Simulation summary

With DFT-r2SCAN, we obtain for Er₂S₃ (Pnma, No. 62) a rms displacement at 298 K (Er, a) of 0.076 Å, a rms displacement at 298 K (Er, b) of 0.071 Å, a rms displacement at 298 K (Er, c) of 0.086 Å, a rms displacement at 298 K (S, a) of 0.078 Å, a rms displacement at 298 K (S, b) of 0.079 Å and a rms displacement at 298 K (S, c) of 0.083 Å.
With r2SCAN+U, we obtain for WO₂F (C2/c, No. 15) (300 K) a frequency below which heat is carried in 100 nm grains (50%) of 105 cm-1 and a frequency below which heat is carried in 100 nm grains (90%) of 312 cm-1.
With DFT-r2SCAN, we obtain for Cu₃AsSe₂S₂ (Fmm2, No. 42) a mean phonon frequency of 167 cm-1, a Debye temperature of the mean phonon frequency of 321 K, a widest phonon gap of 20 cm-1, a zero point energy of 31.1 meV/atom and an isochoric specific heat at 298 K of 0.383 J/(g K).
Calculations on Ca₂Bi (I4/mmm, No. 139) (600 K) with r2SCAN+rVV10 yield a median free path (heat carriers) of 17 nm, a median speed (heat carriers) of 2.2 km/s and a median lifetime (heat carriers) of 7.9 ps.
Calculations on conduction-band electrons in RbInW₂O₈ (P3̄m1, No. 164) with HSE06 + SOC (remark: The electrons are so heavy that they may hop rather than move in bands, which the calculation assumes) yield a Seebeck coefficient at 600 K (doping 1e+18 per cm³) of -784 μV/K, a Seebeck coefficient at 600 K (doping 1e+19 per cm³) of -586 μV/K, a Seebeck coefficient at 600 K (doping 1e+20 per cm³) of -386 μV/K and a Seebeck coefficient at 600 K (doping 1e+21 per cm³) of -181 μV/K.
With DFT-r2SCAN, we obtain for RuAsP (Pmn2₁, No. 31) a rms displacement at 298 K (Ru, a) of 0.048 Å, a rms displacement at 298 K (Ru, b) of 0.051 Å, a rms displacement at 298 K (Ru, c) of 0.049 Å, a rms displacement at 298 K (As, a) of 0.063 Å, a rms displacement at 298 K (As, b) of 0.054 Å and a rms displacement at 298 K (As, c) of 0.056 Å.
With HSE06 + SOC, we obtain for hole-type charge carriers in AuInS₂ (P6₃/mmc, No. 194) a Seebeck coefficient at 600 K (doping 1e+18 per cm³) of 723 μV/K, a Seebeck coefficient at 600 K (doping 1e+19 per cm³) of 525 μV/K, a Seebeck coefficient at 600 K (doping 1e+20 per cm³) of 327 μV/K and a Seebeck coefficient at 600 K (doping 1e+21 per cm³) of 135 μV/K.
Calculations on TiGeSe4 (Cmc21) with r2SCAN and r2SCAN+rVV10 yield an electronic permittivity of 10.8, an ionic permittivity of 3.43, a refractive index of 3.28, a birefringence of 0.815, a reflectance below the gap of 0.284 and an electronic polarisability of 25.1 Å³ per formula unit.
With DFT-r2SCAN, we obtain for Li₃RuO₄ (P2/c, No. 13) a net magnetic moment of 0.0 μB/atom.
Calculations on ZnGeF₆ (P3̄1c, No. 163) (300 K) with DFT-r2SCAN yield a lattice thermal conductivity of 4.8 W/(m K), an isotopically pure lattice thermal conductivity of 4.9 W/(m K), a lattice thermal conductivity in 100 nm grains of 3.7 W/(m K), a lattice thermal diffusivity of 1.7 mm²/s, an isochoric heat capacity of 2.91 MJ/(m³ K) and a heat capacity weighted anharmonic linewidth percent of frequency of 2.5.
Calculations on YAlTe3 (Ama2) with r2SCAN+rVV10 yield a volume of 36 Å³/atom.
Calculations on KFe2S3 (Cmcm) with r2SCAN and HSE06 yield a strongest infrared line of 326 cm-1, a strongest infrared line's intensity of 501 km/mol, a total infrared intensity of 989 km/mol and a highest polar longitudinal frequency of 418 cm-1.